Q: What does HISS give for FePd4Co2Pt2 (C2/m)?
A: The density of states within about 0.4 eV of the Fermi level is 0.303 states/eV per atom, the spin polarisation near the Fermi level is -35.33 % and the largest spin moment on one atom is 3.495 μB.

Task: estimate the DFT (PBEsol) result for Ca substituting for Y in LaYPd6 (P4/mmm) (1 in 4).
Answer: density of states within about 0.4 eV of the Fermi level 0.580 states/eV per atom

Q: What does r2SCAN meta-GGA give for Sc5Ru4Rh (P4/mmm)?
A: The density of states within about 0.4 eV of the Fermi level is 0.718 states/eV per atom.

Task: estimate the r2SCAN meta-GGA result for Pd substituting for Ag (12-fold site) in SrAg5Al7 (Imm2) (20% Pd).
Answer: density of states within about 0.4 eV of the Fermi level 0.278 states/eV per atom

Q: What does HSE06 hybrid DFT give for a Ca dopant on a Sr site (9-fold site) in Sr<sub>3</sub>Cu<sub>2</sub>O<sub>7</sub> (strontium copper oxide) (I4/mmm) (1 out of 12)?
A: The density of states within about 0.4 eV of the Fermi level is 0.144 states/eV per atom.

Task: estimate the HSE12s result for a neutral Al vacancy (12-fold site) in intermetallic In<sub>6</sub>Al<sub>7</sub> (R-3m) (supercell size: 26 atoms).
Answer: density of states within about 0.4 eV of the Fermi level 0.366 states/eV per atom

Q: What does HSE06 hybrid DFT give for a Sc dopant on an Y site (next to 12 Ni and 4 Y) in intermetallic Y<sub>3</sub>Ni<sub>8</sub>Ag (R3m) (1 out of 9)?
A: The density of states within about 0.4 eV of the Fermi level is 0.514 states/eV per atom.

Task: estimate the r2SCAN+SOC result for intermetallic CaPd<sub>2</sub>Au<sub>4</sub> (I4/mmm).
Answer: density of states within about 0.4 eV of the Fermi level 0.350 states/eV per atom

Task: estimate the vdW-DF-cx result for Hf<sub>3</sub>SSe<sub>3</sub>Te<sub>2</sub> (P3m1).
Answer: density of states within about 0.4 eV of the Fermi level 0.210 states/eV per atom

Q: What does DFT (PBEsol) give for a neutral Ni antisite on the Co site (next to 11 Co and 1 Ni) in intermetallic Co<sub>8</sub>Ni (I4/mmm) (supercell size: 27 atoms)?
A: The density of states within about 0.4 eV of the Fermi level is 1.125 states/eV per atom, the spin polarisation near the Fermi level is -62.41 %, the net spin moment of the cell is 40.2 μB and the largest spin moment on one atom is 1.695 μB.

Task: estimate the DFT (PBEsol) result for a neutral Zr vacancy (8-fold site) in intermetallic Zr<sub>3</sub>RuFe<sub>2</sub> (P4/mmm) (supercell size: 24 atoms) (remark: doubtful: the average over energy may be far from the value at the Fermi level itself, and can even change the other way).
Answer: density of states within about 0.4 eV of the Fermi level 0.784 states/eV per atom

Task: estimate the HSE06 hybrid DFT result for a neutral Bi vacancy in intermetallic Ti<sub>6</sub>InBi (Pm-3) (supercell size: 32 atoms).
Answer: density of states within about 0.4 eV of the Fermi level 1.171 states/eV per atom

Task: estimate the r2SCAN+D3(BJ) result for a neutral S vacancy (site 4 of 4) in HfZrNb<sub>2</sub>S<sub>8</sub> (hafnium zirconium niobium sulfide) (C2/m) (supercell size: 24 atoms).
Answer: density of states within about 0.4 eV of the Fermi level 0.521 states/eV per atom

Q: What does optB88-vdW give for Y5Sb3 (P63/mcm)?
A: The density of states within about 0.4 eV of the Fermi level is 0.800 states/eV per atom.

Q: What does DFT-LDA give for Co<sub>4</sub>Si<sub>5</sub> (cobalt silicide) (P2<sub>1</sub>/m)?
A: The density of states within about 0.4 eV of the Fermi level is 0.370 states/eV per atom.

Q: What does r2SCAN meta-GGA give for NiAs-type aluminum monophosphide (remark: doubtful)?
A: The density of states within about 0.4 eV of the Fermi level is 0.168 states/eV per atom.